First-principles data

ωB97M-V/C-PCM//B3LYP-D4 gives HF2⁻-induced splitting of Sc(OH)2(H2O)-OSc(OH)2(H2O) (Sc2O3 model cluster) at its Sc–O bond under aqueous conditions (1 M etchant, 3 more waters treated explicitly, bond from the metal to the incoming group forms first) (remark: this method missed its lab check; includes the metal's uptake of water; the metal may hold too few waters; forms with a further bridge, which can be much lower, were left out) a complexation free energy at 25 °C (reactant complex minus separated reactants) of -102.7 kJ/mol, a Gibbs free energy of the first transition state (Sc-F bond formation) relative to the separated reactants at 25 °C of -76.9 kJ/mol and a relative Gibbs energy of TS3 (Sc-O scission, 25 °C, separated reactants = 0) of -122.1 kJ/mol. r2SCAN-D4/SMD//B3LYP-D4 predicts that the wet-etch step in which HF and H3O⁺ in water jointly break the Si-O bond of the SiO2 cluster model Si(OH)3-OSi(OH)2F (3 additional explicit water molecules, 1 M preassociated etchant, associative pathway) (remark: this method missed its lab check) has a complexation free energy at 25 °C (reactant complex minus separated reactants) of 19.3 kJ/mol, a ΔG(separated reactants → TS1) for Si-F formation with 2 H transfers at 25 °C of 53.8 kJ/mol, a ΔG of the first intermediate (adduct) vs. separated reactants at 25 °C of 24.3 kJ/mol, a Gibbs free energy of the second intermediate (adduct) relative to the separated reactants at 25 °C of 44.4 kJ/mol and a Gibbs energy ΔG of the post-reactive complex relative to the reactants at infinite separation (25 °C) of 14.0 kJ/mol. ωB97M-V/SMD//B3LYP-D4 gives the aqueous oxidation of the Si-As bond of SiF3-AsH2 (a cluster model of arsenic-doped silicon) by peracetic acid (reactants plus 3 explicit H2O, etchant conc. 1 M, multistep oxidative route) (remark: this method missed its lab check) a complexation free energy at 25 °C (reactant complex minus separated reactants) of 32.6 kJ/mol, an activation free energy ΔG‡ from the isolated reactants to TS1 at 25 °C (H transfer with formation of the Si-O bond) of 41.3 kJ/mol, a free energy of the adduct intermediate relative to the isolated reactants at 25 °C of 28.6 kJ/mol, a free energy of the second transition state (formation of the As-O bond, cleavage of the Si-As and O-O bonds and hydrogen transfer) with respect to the isolated reactants at 25 °C of 68.6 kJ/mol and a Gibbs energy ΔG of the post-reactive complex relative to the reactants at infinite separation (25 °C) of -384.5 kJ/mol. LC-ωPBE-D3(BJ)/SMD//B3LYP-D4 predicts that the aqueous cleavage of the Si-Si bond of Si(OH)-Si at a corner of a ten-atom cage cut from silicon and capped with H, as on a (111) face (a cluster model of silicon) by acid hydrolysis with H3O⁺ (direct mechanism with no adduct intermediate, 3 additional explicit waters, etchant concentration 1 mol/L) (remark: this method missed its lab check; probably too high, as the hydronium must stay beside the bond) has a complexation free energy at 25 °C (reactant complex minus separated reactants) of 27.7 kJ/mol, a Gibbs free energy of the transition state (Si–O formation, Si–Si cleavage and 3 H transfers) relative to the separated reactants at 25 °C of 173.3 kJ/mol and a Gibbs energy ΔG of the post-reactive complex relative to the reactants at infinite separation (25 °C) of -18.0 kJ/mol.